Computed values

Task: estimate the optB88-vdW result for the hexagonal Hf3IrAl3Si2(10-10) surface (P-62m, hexagonal) (17.0-Å-thick slab).
Answer: density of states N(E) averaged over approximately E_F ± 0.2 eV 0.577 states/eV per atom

Task: estimate the LDA result for a thin (010)-oriented layer of CaO3 (ca. 9 Å thick).
Answer: ionization potential 5.2 eV

Task: estimate the HSEsol result for the (001) surface of MgCu4P2 (P42/mnm) (9.3 Å film) (remark: doubtful: it includes the strain energy of another functional's geometry).
Answer: surface energy γ 1.0 J m-2

Q: What does r2SCAN give for a Cu-on-Ir substitution in tetragonal IrO2 (P42/mnm, tetragonal) (site fraction 1/16)?
A: The energy of substitution is 1.0 eV.

Task: estimate the HSE06 result for the orthorhombic MgZnO2(100) surface (Pmma, orthorhombic) (6.4-Å-thick slab).
Answer: surface energy γ 0.8 J m-2

Task: estimate the r2SCAN+SOC result for rhombohedral Mg4Au2Sn (R-3m, rhombohedral).
Answer: density of states N(E) averaged over approximately E_F ± 0.2 eV 0.311 states/eV per atom

Task: estimate the HSEsol result for ScAlN2 (P4/nmm).
Answer: computed energy gap 1.2 eV

Task: estimate the HSE06 result for the trigonal MgZn2P2(11-20) surface (P-3m1, trigonal) (7.8-Å-thick slab).
Answer: surface energy γ 0.8 J m-2

Q: What does AM05 give for a neutral vacancy on the S sublattice in trigonal Sc3Sb2S (P-3m1, trigonal) (cell size N_atoms = 24)?
A: The density of states N(E) averaged over approximately E_F ± 0.4 eV is 0.431 states/eV per atom.

Q: What does r2SCAN+rVV10 give for a Zr-on-W substitution in D019 WIr3 (site fraction 1/6)?
A: The energy of substitution is -1.9 eV.

Task: estimate the LDA result for Hf substituting for Cu in delafossite ScCuO2 (R-3m) (1 in 7) (remark: doubtful: it includes the strain energy of another functional's geometry).
Answer: energy of substitution -0.6 eV

Q: What does HSE06 give for the (001) surface of KAuI4 (P21/c) (6.8 Å film)?
A: The computed energy gap is 1.5 eV.

Q: What does PBEsol give for the monoclinic BaSiSe3(001) surface (C2/m, monoclinic) (10.7-Å-thick slab)?
A: The electron affinity χ is 2.7 eV.

Task: estimate the HSE06 result for Ce2Si7 (Cmmm).
Answer: computed energy gap 0.0 eV

Q: What does HSE06 give for the orthorhombic HfTiC2(100) surface (Pmmn, orthorhombic) (9.5-Å-thick slab)?
A: The computed energy gap is 0.0 eV.

Q: What does GW (G0W0@PBEsol) give for KRhSe2 (P-3m1)?
A: The computed energy gap is 1.3 eV.

Task: estimate the r2SCAN+SOC result for the (11-20) surface of LiYPo2 (R-3m) (13.1 Å film).
Answer: computed smallest direct gap 0.870 eV

Q: What does PET-OMAD-S (machine-learned potential) give for orthorhombic SrLa7 (Immm, orthorhombic) (remark: doubtful: it relaxed to a cell whose proportions differ from the given one's by over 8%)?
A: The atomic volume is 36 Å^3/atom.

Q: What does r2SCAN give for a sheet of HfS2?
A: The unit-cell parameter a is 3.649 Å and the separation of the outermost nuclei along the surface normal is 2.863 Å.

Task: estimate the r2SCAN result for a neutral Co-on-Al antisite (9-fold site) in tetragonal CoAl5 (I4/mcm, tetragonal) (cell size N_atoms = 24).
Answer: density of states N(E) averaged over approximately E_F ± 0.4 eV 0.382 states/eV per atom

Q: What does PBEsol give for hexagonal UPdSn (P63/mmc, hexagonal)?
A: The total magnetic moment per atom is 0.9 μB/atom.

Task: estimate the SevenNet-0 (machine-learned potential) result for monoclinic CuInGa3 (P21/m, monoclinic).
Answer: E_form 0.0 eV atom⁻¹

Q: What does PBEsol give for a neutral vacancy on the Fe sublattice (site 3 of 3) in monoclinic Li4NbFe3O12 (P2, monoclinic) (40-atom supercell, elemental reference states) (remark: not the ground state)?
A: The defect formation energy is 8.9 eV.

Task: estimate the PBEsol result for tetragonal MgY2Pd3Al4 (P-4m2, tetragonal).
Answer: density of states N(E) averaged over approximately E_F ± 0.4 eV 0.582 states/eV per atom

Task: estimate the PBEsol result for a Ga-on-In substitution in cubic CuInSn (F-43m, cubic) (25% Ga doping) (remark: doubtful).
Answer: density of states N(E) averaged over approximately E_F ± 0.4 eV 0.337 states/eV per atom

Q: What does LDA give for orthorhombic Co6Ga5Ge (Cmmm, orthorhombic) (remark: doubtful: the smearing may have much effect on the result)?
A: The largest atomic spin magnetic moment is 0.002 μB.

Task: estimate the r2SCAN result for the monoclinic K2CaSn2S4(010) surface (C2/m, monoclinic) (4.0-Å-thick slab).
Answer: ionization potential 4.7 eV

Q: What does vdW-DF3-opt1 give for the (101) surface of InGa2Te4 (I-42m) (10.9 Å film) (remark: doubtful: it includes the strain energy of another functional's geometry)?
A: The surface energy γ is 0.4 J m-2.

Task: estimate the TM result for the (100) surface of Sc2RuZn4 (P4/nmm) (16.7 Å film).
Answer: WF 4.1 eV

Q: What does r2SCAN give for the hexagonal Hf2AsP(11-20) surface (P63/mmc, hexagonal) (5.5-Å-thick slab) (remark: doubtful: it includes the strain energy of another functional's geometry)?
A: The surface energy γ is 1.8 J m-2.

Q: What does r2SCAN give for the orthorhombic Zr6C2O(010) surface (Pnnm, orthorhombic) (11.3-Å-thick slab)?
A: The WF is 2.9 eV.

Q: What does LDA give for a Br-on-S substitution (site 1 of 8) in trigonal HfZr2SnS8 (P3m1, trigonal) (site fraction 1/24) (remark: doubtful: it includes the strain energy of another functional's geometry)?
A: The energy of substitution is -0.1 eV.